A-type La2O3, O interstitial, charge -1, spin 1/2, about C2h symmetry, nucleus: La with 7 O at 2.27 to 2.80 Å, 4.89 Å from the atom with the most spin, mean of 4 alike by PBEsol on HSE06 geometries (remark: this charge is never the stable one; the isotropic part lacks core polarization) -> ¹³⁹La Fermi contact hyperfine coupling 3.62 MHz, anisotropic ¹³⁹La hyperfine coupling constant b (A∥ = a + 2b) 1.27 MHz